Calculated properties

amorphous InGaZnO4, In atom (bonded to 6 O; 3.95 Å from the defect) at an O vacancy holding one H (charge +1; as H on metal; the missing O was bonded to 1 In, 1 Ga and 2 Zn; nearest metals Ga at 1.9 Å, In at 2.3 Å, Zn at 2.6 Å, Zn at 3.1 Å and In at 3.6 Å) by LAK on r2SCAN geometries (remark: such values missed their lab check, which had only other elements; a learned potential made the glass; includes a lasting rearrangement of the glass) → quadrupole coupling C_Q of ¹¹⁵In 102 MHz